Simulation summary

Formula  Symmetry  Case  measured  Method  Remark  Result
wurtzite GaN  P63mc  -  band gap = 3.4 eV (wurtzite, at Γ)  LDA (VWN)  -  computed width of the largest electronic gap close to E_F 1.716 eV; computed highest occupied to lowest unoccupied eigenvalue gap 1.716 eV
tetragonal ZrCd2  No. 139  -  -  PBEsol  -  electronic density of states near the Fermi level (within about 0.2 eV) 0.631 states/eV per atom; mean Fermi speed 5.449 10⁵ m/s
tetragonal Ca4PSbO(100)  No. 107  slab thickness = 11.3 Å  -  LDA  -  surface energy γ 1.06 J/m2
trigonal HfSTe  No. 156  ultrathin sheet, thickness 1 layer  -  SevenNet-0 (machine-learned potential)  doubtful: it includes the strain energy of another functional's geometry  formation energy -1.20 eV/atom